crystal	symmetry	system	method	remark	result
AuInS	P21/c	interstitial Au	r2SCAN with HSE06 band edges	further charges may be stable	(+1/0) thermodynamic transition level above the valence band edge 1.37 eV; (+1/0) thermodynamic transition level below the conduction band edge 0.02 eV
ordered Ga0.8Al0.2Sb	#160	vacant Ga site (Va(Ga)), site 3a at 0 0 0	HSE06	-	(−2/−3) thermodynamic transition level above the valence band edge 0.77 eV; (−2/−3) thermodynamic transition level below the conduction band edge 0.20 eV
MgZn7Se8	F-43m	interstitial H	DD-RSH-CAM	-	(+1/−1) thermodynamic transition level above the valence band edge 2.08 eV; (+1/−1) thermodynamic transition level below the conduction band edge 1.09 eV
SrAl2S4	#70	vacant S site (Va(S)), site 32h at 0.0 0.25 0.67	HSE06	further charges may be stable	(+2/0) thermodynamic transition level above the valence band edge 2.20 eV; (+2/0) thermodynamic transition level below the conduction band edge 2.61 eV; (0/−1) thermodynamic transition level above the valence band edge 4.21 eV; (0/−1) thermodynamic transition level below the conduction band edge 0.61 eV; (−1/−2) thermodynamic transition level above the valence band edge 4.41 eV; (−1/−2) thermodynamic transition level below the conduction band edge 0.41 eV
Sr2CuO2Br	#166	Mg replacing Cu (Mg(Cu))	HSE06	-	(+1/0) thermodynamic transition level above the valence band edge 2.74 eV; (+1/0) thermodynamic transition level below the conduction band edge 1.44 eV; (0/−1) thermodynamic transition level above the valence band edge 3.70 eV; (0/−1) thermodynamic transition level below the conduction band edge 0.48 eV
Nb2Pd3Se8	#55	Mo replacing Nb (Mo(Nb))	r2SCAN with HSE06 band edges	further charges may be stable	(+1/0) thermodynamic transition level above the valence band edge 0.76 eV; (+1/0) thermodynamic transition level below the conduction band edge 0.25 eV
h-BN	P63/mmc	K on B's site	HSE06	further charges may be stable	(+1/0) thermodynamic transition level above the valence band edge 0.50 eV; (+1/0) thermodynamic transition level below the conduction band edge 5.02 eV; (0/−1) thermodynamic transition level above the valence band edge 2.25 eV; (0/−1) thermodynamic transition level below the conduction band edge 3.27 eV; (−1/−2) thermodynamic transition level above the valence band edge 3.60 eV; (−1/−2) thermodynamic transition level below the conduction band edge 1.92 eV
Ca3SiO	Pnma	O on Si's site	r2SCAN with HSE06 band edges	further charges may be stable	(+1/0) thermodynamic transition level above the valence band edge 0.39 eV; (+1/0) thermodynamic transition level below the conduction band edge 0.23 eV